Crystal; Symmetry; Theory; Result
Fe2 Ga2 Li1 O8 Rh1; P43212; r2SCAN+U; "density 5.64 g/cm³; energy above competing phases 19 meV/atom"
Be5 Pt1 Te6; P-4m2; r2SCAN; "density 5.98 g/cm³; energy above competing phases 41 meV/atom; cohesive energy 3.63 eV/atom"
ordered Ga0.5Al0.5BO3; P2/c; r2SCAN; "density 4.32 g/cm³; cohesive energy 6.23 eV/atom"
Na2 Pd1 S2; Cmc21; PBEsol; "density 3.64 g/cm³; energy above competing phases -26 meV/atom"
F6 Sn1 Ti1; C2; r2SCAN; "density 3.94 g/cm³; cohesive energy 4.85 eV/atom"
Ag1 Al2 In4 Li5 Te12; I-4; r2SCAN; "density 4.67 g/cm³; energy above competing phases 1 meV/atom; cohesive energy 3.02 eV/atom"
ordered Ge0.25Si0.75; Pna21; r2SCAN; "density 3.14 g/cm³; energy above competing phases 20 meV/atom; cohesive energy 4.45 eV/atom"
Cu3 I1 K2 S2; R-3m; r2SCAN+rVV10; "density 3.45 g/cm³; cohesive energy 3.57 eV/atom"
C3 N3 Rb1 Ru1; Fm-3m; r2SCAN+rVV10; "density 3.17 g/cm³; energy above competing phases 5 meV/atom; cohesive energy 5.83 eV/atom"
ordered Li2Mg2PtAuIn1.5Al0.5; Cmm2; r2SCAN; "density 7.90 g/cm³; energy above competing phases 4 meV/atom; cohesive energy 3.26 eV/atom; states at Fermi level 0.23 per eV per atom"
N2 W1 Zn1; P63/mmc; HSE06; "density 10.11 g/cm³; energy above competing phases 95 meV/atom"
CsBaP; P63/mmc; r2SCAN+rVV10; "density 4.93 g/cm³; cohesive energy 3.06 eV/atom"